First-principles data

| Crystal | Space group | System | Theory | Remark | Result |
|---|---|---|---|---|---|
| TaNbO5 | Pmn21 | +0.75% biaxial strain in the (010) plane | PET-MAD-S 1.6+D3(BJ) (machine-learned potential) | - | strain-induced change in total energy 2.103 meV/atom; average in-plane stress (tensile positive) 3.153 GPa |
| In3NPAs | #156 | - | GGA-PBEsol | - | V/N 22.7 Å3/atom |
| LiNbF6 | #148 | - | SevenNet-l3i5 (machine-learned potential) | doubtful | E_f -3.13 eV/atom |
| RhCo3 | #221 | - | MACE-MPA-0 (machine-learned potential) | - | E_f 0.05 eV/atom |